formula & symmetry & case & experiment & method & result \\
\hline
BeO$_{7}$Si$_{2}$Sr$_{2}$ & P$\bar{4}$2$_{1}$m & - & - & r2SCAN meta-GGA & E$_{f}$ -3.22 eV/atom \\
La$_2$TbTiO$_6$ & Ibca & - & - & r2SCAN+U & mass density 6.16 g/cm^3; energy above the lowest-energy combination of other phases 150 meV atom⁻¹ \\
CMgNTc & R3m & - & - & r2SCAN meta-GGA & E$_{f}$ -0.27 eV/atom \\
CoPd7Ga4 & Pm & - & - & r2SCAN meta-GGA & calculated bandgap energy 0.00 eV \\
CrKSe$_{2}$ & Fd$\bar{3}$m & - & - & r2SCAN+rVV10 fit to orders & magnon bandwidth from energy mapping 110 meV; Curie-Weiss temperature from energy mapping 450 K; mean-field T$_{C}$ from exchange constants fitted to the energies of magnetic configurations 450 K; D$_{sw}$ (energy-mapping method) 171 meV Å² \\
Be6SiC4 & P-4m2 & - & - & HSE06 hybrid DFT & calculated bandgap energy 1.69 eV \\
Lu3RhO6 & P21/c & (11-2) surface & - & r2SCAN+rVV10 & surface energy per unit area 1.82 J/m^2 \\
Cr$_{4}$CuS$_{8}$V & F$\bar{4}$3m & start: r²SCAN & - & G0W0@r2SCAN & r2SCAN+G0W0 band gap 0.89 eV; G0W0/r2SCAN lowest spin-allowed direct bandgap 1.07 eV; exchange splitting of the conduction band minimum from G0W0 on top of r2SCAN 0.48 eV; VBM spin splitting from G0W0 with an r2SCAN starting point 0.44 eV \\
GeTe$_{6}$Y$_{2}$Zr & Cm & - & - & r2SCAN+rVV10 & E$_{f}$ -1.12 eV/atom \\
Al$_{16}$Os$_{7}$Sc$_{6}$ & Fm$\bar{3}$m & (110) facet & - & r2SCAN meta-GGA & surface energy per unit area 1.87 J/m^2 \\
GaN (gallium mononitride) & P4$_{2}$/mnm & - & GaN (P63mc): formation enthalpy = -37.7 kcal/mol (standard heat of formation extracted from N2 equilibrium pressure curve, equilibrium N2 pressure) & r2SCAN meta-GGA & E$_{f}$ -0.60 eV/atom \\
monoclinic lithium manganese sulfate & - & - & - & HSE06 hybrid DFT & calculated minimum vertical gap between the valence and conduction bands 6.42 eV; mass density 2.71 g/cm^3; energy above the lowest-energy combination of other phases -3 meV atom⁻¹ \\